* Zr2MoGe6 [C222]: HSE06 (remark: doubtful: it includes the strain energy of another functional's geometry) enthalpy of formation -0.42 eV per atom
* WCr8 [I4/mmm]: r2SCAN (remark: doubtful: a missing or small moment may come from starting with too little spin, or none) enthalpy of formation 0.29 eV per atom
* La<sub>3</sub>FeGa<sub>3</sub>Ge<sub>2</sub> [P-62m]: PET-OMat-S (machine-learned potential) enthalpy of formation -0.59 eV per atom
* Y<sub>3</sub>Ir<sub>2</sub>RhZn<sub>3</sub> [P-62m]: optPBE-vdW enthalpy of formation -0.76 eV per atom
* CoGa<sub>2</sub>Al<sub>6</sub> [P-62m]: LDA (remark: doubtful: it includes the strain energy of another functional's geometry) enthalpy of formation -0.21 eV per atom
* TaNb3Mo [P-1]: r2SCAN enthalpy of formation -0.07 eV per atom
* MoWTe<sub>4</sub> [Pmn2<sub>1</sub>]: LDA (remark: doubtful: it includes the strain energy of another functional's geometry) enthalpy of formation -0.18 eV per atom
* LaAt<sub>3</sub> [Cmcm], sheet, 1 layer: r²SCAN+D3(BJ) enthalpy of formation -1.72 eV per atom
* HfZrC [P3m1]: r²SCAN+SOC (remark: doubtful: it includes the strain energy of another functional's geometry) enthalpy of formation -0.75 eV per atom
* CaZnP [C2/m]: r2SCAN enthalpy of formation -0.89 eV per atom
* Ag<sub>2</sub>GaBS<sub>4</sub> [I-4]: HSE06 enthalpy of formation -0.49 eV per atom
* Hf<sub>4</sub>Zr<sub>3</sub>Ti [Pmn2<sub>1</sub>]: PBEsol enthalpy of formation 0.02 eV per atom
* BaAuGa<sub>2</sub> [Cmcm]: r2SCAN enthalpy of formation -0.58 eV per atom
* Ga<sub>4</sub>Al<sub>2</sub>P<sub>3</sub>As<sub>3</sub> [P-4m2]: PBEsol enthalpy of formation -0.40 eV per atom
* Hg<sub>4</sub>Se<sub>3</sub>S [Cm]: MACE-MPA-0 (machine-learned potential) enthalpy of formation -0.19 eV per atom
* Pd<sub>2</sub>Ni<sub>5</sub> [R-3m]: LDA (remark: doubtful: it includes the strain energy of another functional's geometry) enthalpy of formation 0.10 eV per atom
* MoPt<sub>3</sub>Cu<sub>2</sub> [P4/mmm]: r²SCAN+SOC (remark: doubtful: it includes the strain energy of another functional's geometry) enthalpy of formation -0.24 eV per atom
* Sc2ZnO4 [Fd-3m]: r²SCAN+D3(BJ) enthalpy of formation -3.23 eV per atom
* HfTi<sub>2</sub>PtAu<sub>2</sub>Al<sub>3</sub> [Amm2]: PBEsol enthalpy of formation -0.70 eV per atom
* Hf<sub>2</sub>TaNbGe<sub>2</sub> [Immm]: r²SCAN+SOC (remark: doubtful: it includes the strain energy of another functional's geometry) enthalpy of formation -0.66 eV per atom
* Zn3Ga2Ge3N8 [P-4]: PBEsol enthalpy of formation -0.34 eV per atom
* Hf<sub>3</sub>Zr<sub>2</sub>N<sub>4</sub> [C2/m]: vdW-DF-C09 (remark: doubtful: it includes the strain energy of another functional's geometry) enthalpy of formation -2.01 eV per atom
* CuPtSb [Cmce]: HSE06 (remark: doubtful: it includes the strain energy of another functional's geometry) enthalpy of formation -0.33 eV per atom
* inverse perovskite Sr<sub>3</sub>GeO [Pnma]: r2SCAN enthalpy of formation -1.61 eV per atom
* hexagonal YGaO3 [P63cm]: LDA (remark: doubtful: it includes the strain energy of another functional's geometry) enthalpy of formation -3.08 eV per atom
* BiPO<sub>4</sub> [Cmcm]: r2SCAN enthalpy of formation -2.09 eV per atom; vs lab value: BiPO4 (monoclinic, P21/c): formation enthalpy = -1173 kJ/mol, or -2.026 eV/atom
* TaMoRh<sub>8</sub> [Cmmm]: AM05 (remark: doubtful: it includes the strain energy of another functional's geometry) enthalpy of formation -0.13 eV per atom
* Hg<sub>8</sub>S<sub>6</sub>TeSe [Cm]: PBEsol enthalpy of formation -0.18 eV per atom
* La6Ni4N6Sb3P [Amm2]: PET-OMat-S (machine-learned potential) enthalpy of formation -0.94 eV per atom
* Ag<sub>2</sub>CdP<sub>2</sub>S<sub>6</sub> [C2/c], sheet, 1 layer: r²SCAN+D4 (remark: doubtful: it includes the strain energy of another functional's geometry) enthalpy of formation -0.40 eV per atom
* Y<sub>4</sub>Pt<sub>6</sub>ZnPdCd<sub>4</sub> [Cm]: HSE06 (remark: doubtful: it includes the strain energy of another functional's geometry) enthalpy of formation -0.94 eV per atom
* Fe<sub>4</sub>CoAl [P4/mmm]: r2SCAN enthalpy of formation -0.14 eV per atom